a 5-atom Pt cluster on CH3-terminated Si(111), with one CH3 per top-layer Si atom (lowest-energy structure found, unreacted with the surface) was studied in rev-vdW-DF2 (remark: the same calculation in r2SCAN+rVV10 missed its lab check; a larger cell may hold a lower, longer shape; rests on an intact structure that is metastable against reacting with the surface; the program warned about an electronic state), where its binding energy per atom against free atoms (positive if bound) equals 3.37 eV.